Calculated properties

C3Si (Pmma, no. 51) by r²SCAN → atomic volume 8.0 Å3/atom